Calculated properties

antifluorite Mg2Si (111)/hexagonal CdSe (0001)A stack / r2SCAN+rVV10 / work of interfacial separation 1.12 J m⁻² / shortest interatomic distance across the interface 2.61 Å / dipole-induced potential shift at the interface -1.22 eV
monoclinic Zn2V2O7 (021)/cubic CuCl (110) stack / r2SCAN+rVV10 / work of interfacial separation 0.42 J m⁻² / shortest interatomic distance across the interface 2.03 Å / dipole-induced potential shift at the interface 0.95 eV